DFT results

| Crystal | Space group | System | Functional | Remark | Result |
|---|---|---|---|---|---|
| GeO2Sn | No. 99 | ε_biax = -4.5% in the (001) plane, all other strains zero | DFT-HSE06 | - | theoretical band gap 0.54 eV |
| F7InLaLu | No. 38 | - | DFT-PBEsol | without LO-TO splitting | highest zone-center phonon frequency 493 cm⁻¹ |